Nb2S [P4/nmm], +3% uniaxial strain along [110], other dimensions held by HSEsol -> computed band gap 0.00 eV